Calculated properties

According to r²SCAN, CdFe2O4 [I41/amd] (+4.5% shear strain between [110] and [001]) has a magnetization M of 0.00 Bohr magnetons per atom. According to GGA-PBEsol, monoclinic Fe3CoNi2 [C2/m] (ε_[001] = +1%, uniaxial) has a magnetization M of 1.78 Bohr magnetons per atom.